Computed values

With HSE, we obtain for a neutral vacancy on the La sublattice (V_La) in La2AsSb [P63/mmc] (supercell size: 32 atoms) a N(E) within ~0.4 eV of E_F of 0.297 states/eV per atom. With GGA-PBEsol, we obtain for Ti8PbO9 [R3m] (two solute atoms far from each other) a N(E) within ~0.4 eV of E_F of 0.337 states/eV per atom and a pair binding energy (negative = bound) of -0.240 eV. Calculations on a Cd-for-Al substitution (Cd_Al) in D03 Cu3Al (dopant: Cd, 12.5%) with vdW-DF-C09 yield a N(E) within ~0.4 eV of E_F of 0.267 states/eV per atom. With r²SCAN, we obtain for NiCu3Al2 [P3m1] a N(E) within ~0.4 eV of E_F of 0.490 states/eV per atom. Calculations on TaRhCu4 [F-43m] with HSE yield a N(E) within ~0.4 eV of E_F of 0.219 states/eV per atom, an arithmetic mean of the Voigt and Reuss shear moduli of 73.08 GPa, a VRH-averaged elastic modulus E of 195.5 GPa, an elastic tensor component C11 of 330.0 GPa, an elastic tensor component C12 of 135.9 GPa and an elastic tensor component C44 of 60.37 GPa. With GGA-PBEsol, we obtain for CrNi6Sn [P4/mmm] a N(E) within ~0.4 eV of E_F of 1.013 states/eV per atom, a spin polarisation in the vicinity of the Fermi level of 40.51 % and a largest atomic spin magnetic moment of 1.636 Bohr magnetons. Calculations on Ti6PdIn [Pm-3] with DFT-LDA yield a N(E) within ~0.4 eV of E_F of 1.326 states/eV per atom. Calculations on an Ag-for-Au substitution (Ag_Au) in ZrAu [P4/mmm] (substituted fraction x = 1/16) with HSE yield a N(E) within ~0.4 eV of E_F of 0.869 states/eV per atom. Calculations on Pd9AuSn2 [P4/mmm] with LAK yield a N(E) within ~0.4 eV of E_F of 0.694 states/eV per atom. With mTASK, we obtain for Ti3CoS6 [R-3] a N(E) within ~0.4 eV of E_F of 0.474 states/eV per atom. With r²SCAN, we obtain for ScPd2Cu [P4/mmm] a N(E) within ~0.4 eV of E_F of 0.361 states/eV per atom. Calculations on an Al-for-In substitution (Al_In) in WIr2In [P4/mmm] (substituted fraction x = 1/8) with GGA-PBEsol yield a N(E) within ~0.4 eV of E_F of 0.465 states/eV per atom. Calculations on hafnium diantimonide [I4/mcm] with HSE yield a N(E) within ~0.4 eV of E_F of 0.225 states/eV per atom. Calculations on a S-for-N substitution (S_N) in Ca2PtAuN [P4/mmm] (substituted fraction x = 1/8) with optB86b-vdW yield a N(E) within ~0.4 eV of E_F of 0.420 states/eV per atom. With GGA-PBEsol, we obtain for LiCo2Si [Fm-3m] (remark: doubtful) a N(E) within ~0.4 eV of E_F of 0.688 states/eV per atom. With HSE, we obtain for a Ga-for-Bi substitution (Ga_Bi) in bismuth oxytelluride [I4/mmm] (substituted fraction x = 1/10) a N(E) within ~0.4 eV of E_F of 0.019 states/eV per atom. With HSE, we obtain for an Au-for-Pt substitution (Au_Pt) (7-fold site) in SrPt3Si2 [P63/mmc] (substituted fraction x = 1/18) (remark: doubtful) a N(E) within ~0.4 eV of E_F of 0.324 states/eV per atom. With r²SCAN, we obtain for a Ti-for-Mg substitution (Ti_Mg) in AlB2-type magnesium diboride [P6/mmm] (substituted fraction x = 1/8) a N(E) within ~0.4 eV of E_F of 0.230 states/eV per atom. With SOGGA, we obtain for TiNi5 [Cmmm] a N(E) within ~0.4 eV of E_F of 1.099 states/eV per atom. Calculations on a neutral In vacancy (site 1 of 2) in Pt12PdIn3 [P4/mmm] (32-atom cell) with r²SCAN yield a N(E) within ~0.4 eV of E_F of 0.876 states/eV per atom. Calculations on a La-for-Y substitution (La_Y) (14-fold site) in Y5Pd4In [P4/mmm] (substituted fraction x = 1/20) with r2SCAN+SOC yield a N(E) within ~0.4 eV of E_F of 0.601 states/eV per atom. With r2SCAN+rVV10, we obtain for MnCr2TeO8 [Cmmm] (remark: not the ground state) a N(E) within ~0.4 eV of E_F of 0.198 states/eV per atom, a spin polarisation in the vicinity of the Fermi level of 90.11 % and a largest atomic spin magnetic moment of 2.910 Bohr magnetons. Calculations on a W-for-Nb substitution (W_Nb) in CuAu-type NbIr (dopant: W, 6.25%) with GGA-PBEsol yield a N(E) within ~0.4 eV of E_F of 0.803 states/eV per atom. With HSE, we obtain for Hf2Cu3Ga [Fmmm] a N(E) within ~0.4 eV of E_F of 0.548 states/eV per atom. With BEEF-vdW, we obtain for a Pb-for-Pt substitution (Pb_Pt) (site 2 of 3) in PtNiAl3 [P3m1] (substituted fraction x = 1/12) a N(E) within ~0.4 eV of E_F of 0.243 states/eV per atom. Calculations on a neutral vacancy on the Si sublattice (V_Si) in Fe6CoSi [P4/mmm] (supercell size: 32 atoms) with GGA-PBEsol yield a N(E) within ~0.4 eV of E_F of 0.884 states/eV per atom, a spin polarisation in the vicinity of the Fermi level of -12.73 %, a net spin magnetization integrated over the cell of 59.59 Bohr magnetons and a largest atomic spin magnetic moment of 2.417 Bohr magnetons. With r²SCAN, we obtain for an Ag-for-Mg substitution (Ag_Mg) in CaMgScIn [F-43m] (substituted fraction x = 1/8) a N(E) within ~0.4 eV of E_F of 0.565 states/eV per atom. Calculations on a Br-for-S substitution (Br_S) (site 2 of 7) in TaW3S7Se [Cm] (substituted fraction x = 1/14) with optB88-vdW (remark: doubtful: the average over energy may be far from the value at the Fermi level itself, and can even change the other way) yield a N(E) within ~0.4 eV of E_F of 0.233 states/eV per atom. Calculations on a neutral Bi antisite on the Ti site (Bi_Ti) (site 2 of 2) in Ti4InBiN2 [P-6m2] (supercell size: 32 atoms) with GGA-PBEsol yield a N(E) within ~0.4 eV of E_F of 0.614 states/eV per atom. With rev-vdW-DF2, we obtain for a Mg-for-In substitution (Mg_In) (site 3 of 5) in In5Ga2As2Sb5 [Cm] (substituted fraction x = 1/15) a N(E) within ~0.4 eV of E_F of 0.137 states/eV per atom. Calculations on Hf substituting for Sc in Sc2SnAs [R-3m] (1 in 14) with r²SCAN yield a N(E) within ~0.4 eV of E_F of 0.368 states/eV per atom. With r²SCAN, we obtain for Y3Fe2Co6Ni [C2/m] a N(E) within ~0.4 eV of E_F of 0.813 states/eV per atom, a spin polarisation in the vicinity of the Fermi level of -50.26 % and a largest atomic spin magnetic moment of 2.850 Bohr magnetons.